Computed values

[HSE06 + spin-orbit coupling] Bi3SbO7 (P-1), holes in the valence band: thermopower at 600 K for a doping level of 1e+18 cm⁻³ = 747 μV/K, thermopower at 600 K for a doping level of 1e+19 cm⁻³ = 549 μV/K, thermopower at 600 K for a doping level of 1e+20 cm⁻³ = 350 μV/K, thermopower at 600 K for a doping level of 1e+21 cm⁻³ = 151 μV/K
[r2SCAN and r2SCAN+rVV10] Ba2InSbTe5 (Pnma): optical permittivity ε_opt = 10.3, lattice contribution to the permittivity ε_latt = 28.3, n = 3.21, birefringence Δn = 0.606, sub-bandgap reflectance = 0.275, electronic polarisability = 58.7 Å³ per formula unit
[r2SCAN] Y2Cu2O5 (C2/m): rms vibrational amplitude of yttrium along a single axis at T = 0 K = 0.037 Å, rms vibrational amplitude of copper along a single axis at T = 0 K = 0.039 Å, rms vibrational amplitude of oxygen along a single axis at T = 0 K = 0.059 Å
[r2SCAN + spin-orbit coupling] BiP5 (P21/m), electrons (remark: The undoped crystal's own electrons and holes change the coefficient by 10 μV/K or more up to 10²⁰ per cm³ at 300 K, up to 10²⁰ at 600 K and up to 10²¹ at 900 K, and the second set's often at heavier doping and lower temperature too. Those values hang on the overlap, and on giving electrons and holes the same relaxation time. r2SCAN can close a real gap. HSE06 gives these bands no gap): thermopower at 900 K for a doping level of 1e+18 cm⁻³ = -3 μV/K, thermopower at 900 K for a doping level of 1e+19 cm⁻³ = -5 μV/K, thermopower at 900 K for a doping level of 1e+20 cm⁻³ = -19 μV/K, thermopower at 900 K for a doping level of 1e+21 cm⁻³ = -67 μV/K